{"formula": "fluorite-type Sn2Pt", "case": "isolated Mo impurity", "xc": "r²SCAN", "remark": "it replaces Pt; with a chemical potential of -1.31 eV for the replaced atom", "impurity solution energy relative to its pure element [eV]": 0.87}
{"formula": "Zr5SiSb3", "sg": "P6_3/mcm, hexagonal", "case": "isolated Rh impurity", "xc": "r²SCAN", "remark": "it replaces Si; with a chemical potential of -1.56 eV for the replaced atom", "impurity solution energy relative to its pure element [eV]": -1.45}
{"formula": "4H-Ag", "case": "isolated Sn impurity", "xc": "r²SCAN", "remark": "it replaces Ag", "impurity solution energy relative to its pure element [eV]": 0.04, "ΔH_sol at saturation [eV]": 0.04, "ΔV [Å³ per solute atom]": 5.7}
{"formula": "ZnNi3La3", "sg": "Cmcm, orthorhombic", "case": "isolated Cu impurity", "xc": "r²SCAN", "remark": "it replaces Ni; with a chemical potential of -0.4 eV for the replaced atom", "impurity solution energy relative to its pure element [eV]": -0.16}
{"formula": "Pt8Ti", "sg": "I4/mmm, tetragonal", "case": "isolated Cu impurity", "xc": "r²SCAN", "remark": "it replaces Ti; with a chemical potential of -4.39 eV for the replaced atom", "impurity solution energy relative to its pure element [eV]": -0.54}
{"formula": "V2La3N6", "sg": "I4/mmm, tetragonal", "case": "isolated Fe impurity", "xc": "r²SCAN", "remark": "it replaces V; with a chemical potential of -2.29 eV for the replaced atom", "impurity solution energy relative to its pure element [eV]": 0.42}
{"formula": "B2 AlRh", "case": "isolated Si impurity", "xc": "r²SCAN", "remark": "it replaces Al; with a chemical potential of -2.33 eV for the replaced atom", "impurity solution energy relative to its pure element [eV]": -1.21}
{"formula": "CrSi2-type TaGe2", "case": "isolated As impurity", "xc": "r²SCAN", "remark": "it replaces Ge; with a chemical potential of 0.0 eV for the replaced atom", "impurity solution energy relative to its pure element [eV]": 0.08}
{"formula": "W5Si3", "sg": "I4/mcm", "case": "dilute Mn solute", "xc": "r²SCAN", "remark": "it replaces W; with a chemical potential of 0.0 eV for the replaced atom", "impurity solution energy relative to its pure element [eV]": -0.39}
{"formula": "hexagonal ZrP", "sg": "P63/mmc", "case": "dilute Mn solute", "xc": "r²SCAN", "remark": "it replaces Zr; with a chemical potential of -2.98 eV for the replaced atom", "impurity solution energy relative to its pure element [eV]": -0.51}
{"formula": "famatinite-type Cu3AsSe4", "case": "isolated Si impurity", "xc": "r²SCAN", "remark": "it replaces As; with a chemical potential of -0.28 eV for the replaced atom", "impurity solution energy relative to its pure element [eV]": -1.71}
{"formula": "Ir3Se8", "sg": "R-3, rhombohedral", "case": "isolated Hf impurity", "xc": "r²SCAN", "remark": "it replaces Ir; with a chemical potential of -1.3 eV for the replaced atom", "impurity solution energy relative to its pure element [eV]": -2.70}
{"formula": "Au", "case": "isolated Sc impurity", "xc": "r²SCAN", "remark": "it replaces Au", "impurity solution energy relative to its pure element [eV]": -2.55, "ΔH_sol at saturation [eV]": 0.37, "ΔV [Å³ per solute atom]": 1.8, "maximum binding energy between the solute and a neighbouring vacancy [eV]": -0.10}
{"formula": "NbTiN2", "sg": "P4/mmm, tetragonal", "case": "dilute O at the N position (O_N)", "xc": "r²SCAN", "remark": "with a chemical potential of -2.2 eV for the replaced atom", "impurity solution energy relative to its pure element [eV]": -3.82}
{"formula": "Ru2Y5", "sg": "C2/c, monoclinic", "case": "isolated Al impurity", "xc": "r²SCAN", "remark": "it replaces Y; with a chemical potential of -0.26 eV for the replaced atom", "impurity solution energy relative to its pure element [eV]": -0.30}
{"formula": "W3Ti", "sg": "Fm-3m, cubic", "case": "isolated Al impurity", "xc": "r²SCAN", "remark": "it replaces W; with a chemical potential of -0.11 eV for the replaced atom", "impurity solution energy relative to its pure element [eV]": -0.58}
{"formula": "Ga2NiY", "sg": "Cmcm, orthorhombic", "case": "isolated Ir impurity", "xc": "r²SCAN", "remark": "it replaces Ni; with a chemical potential of -0.46 eV for the replaced atom", "impurity solution energy relative to its pure element [eV]": -0.98}
{"formula": "Ta5B6", "sg": "Cmmm, orthorhombic", "case": "dilute Mg at the Ta position (Mg_Ta)", "xc": "r²SCAN", "remark": "with a chemical potential of -1.31 eV for the replaced atom", "impurity solution energy relative to its pure element [eV]": 0.07}
{"formula": "C14 Laves phase Fe2Ti", "sg": "P6_3/mmc, hexagonal", "case": "isolated Se impurity", "xc": "r²SCAN", "remark": "it replaces Fe; with a chemical potential of -0.18 eV for the replaced atom", "impurity solution energy relative to its pure element [eV]": -0.55}
{"formula": "AlMnCo2", "sg": "Fm-3m, cubic", "case": "isolated Ta impurity", "xc": "r²SCAN", "remark": "it replaces Mn; with a chemical potential of -0.3 eV for the replaced atom", "impurity solution energy relative to its pure element [eV]": -1.08}
{"formula": "Pd2NiTe2", "sg": "Ibam, orthorhombic", "case": "isolated Mn impurity", "xc": "r²SCAN", "remark": "it replaces Pd; with a chemical potential of -0.42 eV for the replaced atom", "impurity solution energy relative to its pure element [eV]": -0.41}
{"formula": "delta-VN", "case": "isolated Ga impurity", "xc": "r²SCAN", "remark": "it replaces V; with a chemical potential of -1.42 eV for the replaced atom", "impurity solution energy relative to its pure element [eV]": 1.26}
{"formula": "CoHfSi", "sg": "Pnma, orthorhombic", "case": "isolated Mn impurity", "xc": "r²SCAN", "remark": "it replaces Co; with a chemical potential of -0.61 eV for the replaced atom", "impurity solution energy relative to its pure element [eV]": -0.04}
{"formula": "SnNiSc", "sg": "P-62m, hexagonal", "case": "isolated In impurity", "xc": "r²SCAN", "remark": "it replaces Sn; with a chemical potential of -0.47 eV for the replaced atom", "impurity solution energy relative to its pure element [eV]": -0.25}